Computed values

AlCoVTi, film, in (110) orientation,, approx. thickness 8 Å, Ga instead of the outermost Al by PBEsol -> net magnetic moment μ 0.64 μB/atom
NiRe2O8 (P-3m1), sheet, 1 layer by rMS-RPBEl -> net magnetic moment μ 0.18 μB/atom
SnTaVS6 (Cm), sheet, 2 layers by rev-vdW-DF2 -> net magnetic moment μ 0.12 μB/atom
rhombohedral NiPd5(10-10) (R32, No. 155), film thickness 4.0 Å by GAM -> net magnetic moment μ 0.47 μB/atom
SnTiZr, film, in (001) orientation,, thickness ≈ 8 Å, indices referred to the ordered cell by r2SCAN -> net magnetic moment μ 0.45 μB/atom
tetragonal CuK2O2 (I4/mmm, No. 139) by LDA -> net magnetic moment μ 0.20 μB/atom
Ti4CSb2, film, in (001) orientation,, thickness ≈ 14 Å, indices referred to the ordered cell, V substituted for the outermost Ti by r2SCAN -> net magnetic moment μ 0.28 μB/atom
trigonal RuLi2Br6 (P-31m, No. 162) by rVV10 -> net magnetic moment μ 0.22 μB/atom
rhombohedral UKF6(11-20) (R-3, No. 148), film thickness 7.7 Å by HISS -> net magnetic moment μ 0.12 μB/atom
monoclinic NbTaGd2O8 (P2, No. 3) by PBEsol -> net magnetic moment μ 1.17 μB/atom
Rh2Cr, film, in (10-10) orientation,, approx. thickness 12 Å, Pt instead of the outermost Rh by r2SCAN -> net magnetic moment μ 0.74 μB/atom
1T-CrTe2 (P-3m1), sheet, 3 layers by PBEsol -> net magnetic moment μ 0.81 μB/atom
cubic CuCr4Te8 (F-43m, No. 216) by vdW-DF-C09 -> net magnetic moment μ 0.81 μB/atom
TiFeP (P-62m), (10-10) surface, 15.3 Å film by r2SCAN (remark: doubtful) -> net magnetic moment μ 0.38 μB/atom
CuNb2O6 (P-1), (100) surface, 7.3 Å film by r2SCAN+D3(BJ) (remark: not the ground state) -> net magnetic moment μ 0.11 μB/atom
ordered Zr0.5Ti0.5Mn2, film, in (10-10) orientation,, approx. thickness 12 Å, Fe instead of the outermost Mn by PBEsol (remark: doubtful) -> net magnetic moment μ 0.09 μB/atom